Simulation summary

Measurements on unstrained FeBiO3 (R3c) find an ordered moment of 3.75 μB (for Fe). At the HSE06 level, α-FeBiO$_{3}$ (+0.75% biaxial strain parallel to (0001)) shows a calculated lowest direct bandgap of 3.284 eV and a largest atomic spin magnetic moment of 4.121 μB.
At the PET-OMAD-S (machine-learned potential) level, Zn$_{3}$Be$_{3}$S$_{4}$Se$_{2}$ (space group Cm) (uniaxial strain ∥ [001]: +1%) shows a total energy per atom referenced to zero strain of 0.631 meV atom⁻¹ and a uniaxial stress (+ tensile, − compressive) of 1.150 GPa.